Within optB88-vdW//r2SCAN+rVV10, the reaction O-H* + SiMe(NMe2)3 → O-SiMe(NMe2)2* + HNMe2 (SiMe(NMe2)3 = tris(dimethylamino)(methyl)silane) on methylated a-SiO2 (SiOCH model) with 2.8 Si-CH3 and 1.4 OH per nm² (in-plane cell area 1.45 nm²) (remark: r2SCAN+rVV10 missed its lab check on barriers; one patch of a glass that a learned potential made; the slab may have a lower form) is found to have an ETS − EIS, with the adsorbed state as initial state (IS) of 0.53 eV and an ETS − E(separated reactants) of -0.55 eV.
The etch step *WO2 + *F → WO2F(g) (the W is an adatom, and takes F from the terrace) on W(110) with 3.5 F per nm² on its terrace (1.13 nm² cell) was studied in rev-vdW-DF2//r2SCAN+rVV10 (remark: not checked against measurements; a higher saddle may lie on the way), where its activation energy equals 0.90 eV and its activation energy of the reverse reaction, measured from the adsorbed products equals 1.11 eV.
Within RPBE//r2SCAN+rVV10, the etch step (*Si)2(*SiF)GeF + F(g) → (*Si)2GeF2 + *SiF• (F• breaking the Ge-Si dimer bond, from the Ge side) on Si0.5Ge0.5(100)-(2×1) with its dimer atoms each bearing one F (1.22 nm² cell, Ge site starting with one 1.74 Å bond to F and 2.40, 2.41 and 2.46 Å bonds to Si) (remark: r2SCAN+rVV10 missed its lab check on barriers; a barrierless path may exist; its electronic state is in doubt; one random arrangement of the alloy; semilocal DFT tends to lower or remove radicals' barriers) is found to have an Ea from the initial state of the path of 0.16 eV, a transition-state energy vs. reactants at infinite separation of -2.53 eV and a reverse activation barrier, Ea,rev of 0.27 eV.
Within HSE06-D3(BJ)//r2SCAN+rVV10, the ligand transfer F* + Hhfac → hfac* + HF, which hands hfac to a top Hf atom (originally bonded to 6 F) on glassy HfOF2 (1.39 nm² slab cell) (remark: r2SCAN+rVV10 missed its lab check on barriers; a higher saddle may lie on the way; one site of one small amorphous model; the barrier may be largely the molecule's release from another site) is found to have a forward activation barrier starting from the adsorbed reactant of 1.45 eV, a transition-state energy vs. reactants at infinite separation of -0.17 eV, an activation energy of the reverse reaction, measured from the adsorbed products of 0.33 eV and an overall activation barrier including product desorption (maximum energy increase from any state to a subsequent one) of 1.53 eV.
The reaction O-H* + MoOF4 → O-MoF4(OH)* on amorphous Ta2O5 with 4.7 OH per nm² (1.27 nm² cell) was studied in r2SCAN+rVV10 (remark: this method missed its lab check on barriers; a lower path may exist; a proton moves first, over the path's highest saddle; includes a surface proton's move; one patch of a glass that a learned potential made; other bonds change too; the slab has a lower form), where its ETS − EIS, with the adsorbed state as initial state (IS) equals 0.37 eV.
Within RPBE//r2SCAN+rVV10, the etch step (*N)3SiF + HF(g) → (*N)2SiF2 + *NH (HF breaking the Si-N back bond) on amorphous Si3N4 surface bearing 4.3 fluorine atoms and 4.3 NH groups per square nanometer (site: Si, initial bonds: F 1.58 Å, N 1.73 Å, N 1.77 Å, N 1.80 Å, bond broken: 1.80 Å, cell area: 1.16 nm²) (remark: r2SCAN+rVV10 missed its lab check on barriers; its edge-sharing tetrahedra may be unusually reactive; one patch of a glass that a learned potential made; one site of one small amorphous model; the surface is metastable, as it has a lower form) is found to have an E(TS) − E(adsorbed reactants) of 1.23 eV, a relative TS energy (separated reactants = 0) of 0.99 eV and a reverse activation barrier of 2.55 eV.
The etch step (*Ge)2(*GeCl)SiCl + Cl(g) → (*Ge)2SiCl2 + *GeCl• (Cl• breaking the Si-Ge dimer bond, from the Si side; Ge in place of three of the site's Si neighbours) on (2×1) Si(100) with Cl on every dimer atom, one each (1.18 nm² slab cell) was studied in RPBE//r2SCAN+rVV10 (remark: r2SCAN+rVV10 missed its lab check on barriers; a structure isn't fully relaxed; its electronic state is in doubt; other bonds change too; semilocal DFT tends to lower or remove radicals' barriers; the etchant has already bound at the start; the saddle may be that of another motion), where its activation barrier from an intermediate equals 0.25 eV.
The reaction H2 → H* + H* on bare Cu(100) (1.01 nm² cell) was studied in rev-vdW-DF2//r2SCAN+rVV10 (remark: r2SCAN+rVV10 missed its lab check on barriers), where its ETS − EIS, with the adsorbed state as initial state (IS) equals 0.39 eV and its ETS − E(separated reactants) equals 0.44 eV.
Within PBE0-D3(BJ) on r2SCAN+rVV10 geometries, the reaction Si-H + HF → Si-F + H2 of one molecule with one Si-H bond in a-Si:H with C_H = 10 at.% (simulation cell: H12Si108) (averaged over 3 representative bonds) (remark: barely checked against measurements; a learned potential made the glass; probably about 0.2 eV too low, to judge by coupled cluster on molecules) is found to have an activation energy relative to the molecule's lowest-energy state next to the bond of 1.48 eV.
Within RPBE//r2SCAN+rVV10, the reaction H(g) + CH3* → CH2* + H2(g) (abstraction by a radical) at a surface C atom on 4H-SiC(000-1), otherwise H-terminated (H on an adjacent C, 0.98 nm² surface cell) (remark: r2SCAN+rVV10 missed its lab check on barriers) is found to have a surface reaction barrier from the adsorbed reactant, E_act of 0.07 eV, a saddle-point energy relative to the separated reactants of 0.15 eV, a reverse reaction barrier relative to the adsorbed product state of 0.61 eV and an effective energy barrier including the desorption step (largest climb from any state to any later state) of 0.15 eV.
The etch step *HfF4 + *O + HF(g) + H2O(g) → *HfF4-F + *O-H + H2O(g) (HF splitting its H-F bond over HfF4 and O, with H2O as the proton's relay) on fluorinated m-HfO2(-111) with 18.3 F/nm² (1.31 nm² cell, Hf site starting with 1.96, 1.98 and 2.22 Å bonds to O and 2.01, 2.05, 2.14 and 2.34 Å bonds to F) was studied in RPBE//r2SCAN+rVV10 (remark: not checked against measurements; a barrierless path may exist; a better way to the gas may need less; a higher saddle may lie on the way; a lower path may exist; no saddle was found; other bonds change too; the surface is metastable, as it has a lower form), where its Ea from the initial state of the path equals 2.11 eV.
Within r2SCAN on r2SCAN+rVV10 geometries, the reaction Si-N + HCl → Si-Cl + H-N of one molecule with one Si-N bond in amorphous SiOCN with 11% H (modelled as Si40O40N18C10H14) (at the bond with the lowest transition state found) (remark: barely checked against measurements; the glass is a bond-switching model; probably about 0.2 eV too low, to judge by coupled cluster on molecules; the attacked bond doesn't fully break) is found to have an activation energy relative to the molecule's lowest-energy state next to the bond of 0.07 eV.
Within PBE0-D3(BJ) on r2SCAN+rVV10 geometries, the reaction Al-O + H2O → Al-OH + H-O of one molecule with one Al-O bond in Al2SiO5 glass (local geometry of one site picked for low-energy transition and final states: 1.7 Å bond from the attacked Al (4 O ligands) to the leaving O (bound to 2 Al, 126° apart)) (remark: barely checked against measurements; a learned potential made the glass; other bonds change too; probably about 0.2 eV too low, to judge by coupled cluster on molecules; the search is unsure in glasses with a metal; includes the molecule's move from another atom, where it may react more easily; next to no barrier is left with zero-point energy; the attacked bond doesn't fully break) is found to have an activation energy relative to the molecule's lowest-energy state next to the bond of 0.08 eV.
The reaction O-H* + HfCp2Me2 → O-Hf(C5H5)2Me* + CH4 (HfCp2Me2 = bis(cyclopentadienyl)dimethylhafnium) on Cu2O(100) with 5.6 bridging OH/nm² (model of native copper oxide) (in-plane cell area 1.43 nm²) was studied in HSE06-D3(BJ)//r2SCAN+rVV10 (remark: r2SCAN+rVV10 missed its lab check on barriers), where its ETS − EIS, with the adsorbed state as initial state (IS) equals 0.50 eV and its ETS − E(separated reactants) equals -0.61 eV.
Within HSE06-D3(BJ)//r2SCAN+rVV10, the reaction Si2H6(g) → Si2H5* + H* (dissociative adsorption) at the two atoms of one dimer (bare Ge and bare Ge) on clean Ge0.875Sn0.125(001)-2×1, strained to the lattice of Ge (−1.9%) (2.56 nm² cell) (remark: r2SCAN+rVV10 missed its lab check on barriers; one random arrangement of the alloy) is found to have a surface reaction barrier from the adsorbed reactant, E_act of 0.61 eV, a saddle-point energy relative to the separated reactants of -0.13 eV, a barrier for the reverse reaction of 1.77 eV and an effective energy barrier (largest climb from any state to any later state on the path) of 0.61 eV.
The reaction P-O + H2O → P-OH + H-O of one molecule with one P-O bond in phosphosilicate glass with one P to eight Si (modelled as Si32P4O74) (at one 1.54 Å bond picked as typical, with the attacked P bonded to 4 O, and the leaving O to 1 P and 1 Si at an angle of 157° to the bond) was studied in r2SCAN+rVV10 (remark: barely checked against measurements; the glass is a bond-switching model; other bonds change too; probably about 0.2 eV too low, to judge by coupled cluster on molecules; the highest of 2 saddles; the H passes by way of another atom; includes the molecule's move from another atom, where it may react more easily; a higher saddle may lie on the way), where its activation energy relative to the molecule's lowest-energy state next to the bond equals 1.06 eV.